Calculated properties

| crystal | space group | system | functional | result |
|---|---|---|---|---|
| Ag4MgCdGe2Te8 | No. 81 | - | HSE06 | computed band gap 0.9 eV |
| PtSnO4 | No. 113 | - | r2SCAN | net magnetization 0.0 μ_B/atom |
| Li2PdH3 | No. 71 | - | PBEsol | logarithmic average phonon frequency ω_log 42.6 meV; clean-limit London penetration depth 47 nm; superconducting coherence length in the clean limit 63 nm; relative spread of the superconducting gap Δ_k across the Fermi surface 91 %; product λ⟨ω²⟩ of EPC constant and mean square phonon frequency 3263 meV² |
| Y4Si12O5 | No. 164 | - | r2SCAN | formation energy from the elements -1.6 eV atom⁻¹ |
| Co2TiO6 | No. 14 | - | r2SCAN | bulk modulus B_0 249 GPa |
| Bi7TaO16 | No. 2 | temperature: 300, mass of: Ta, mass: 31.0 | Boltzmann equation in r2SCAN, with Ta's mass set to 31 | wave-like tunneling fraction of the lattice thermal conductivity at 300 K from the Boltzmann transport equation in r2SCAN with the mass of one element altered 14.94 %; Γ_4ph/Γ_total of heat-carrying phonons at 300 K (r2SCAN, BTE, mass of one element changed) 14.3 %; phonon MFP at 50% κ_L accumulation at 300 K from the r2SCAN BTE with the atomic mass of one element modified 15.3 nm; r2SCAN phonon thermal conductivity in the a direction at 300 K from Boltzmann transport theory with one element's mass artificially altered 3.29 W/(m K); b-direction κ_ph at 300 K from the Peierls–Boltzmann equation at the r²SCAN level, with one element assigned a different atomic mass 3.12 W/(m K); c-axis lattice thermal conductivity at 300 K from the Boltzmann transport equation in r2SCAN with the atomic mass of one element altered 3.55 W/(m K) |
| Sc2MgAl5 | No. 123 | spin-orbit: if heavy | r2SCAN | r2SCAN resistivity of a square wire of width 8 nm at 300 K, including any spin-orbit correction 24.2 micro-ohm cm; phonon-limited mass resistivity at 300 K 23.9 μΩ cm g/cm³ |
| CaAlNbO5 | No. 9 | - | PBE0 | computed E_g^dir 5.85 eV; computed electronic band gap E_g with SOC included 5.79 eV; density 3.95 g/cm3 |
| Sb(BO3)(TeO3) | No. 4 | - | r2SCAN, static, by perturbation theory | largest zero-frequency second-harmonic coefficient d for co-polarized fields 8.81 pm/V; powder-averaged static SHG coefficient 5.71 pm/V |
| AlB4 | P6/mmm | - | r2SCAN, from the optical spectrum | ħω_p (Drude) 7.98 eV |
| SrNiO3 | No. 155 | (10-11) surface, no spin | r2SCAN+U+rVV10 | surface energy γ 1.1 J m-2 |
| KCuSn2Te3 | No. 186 | - | HSEsol | computed band gap 1.0 eV |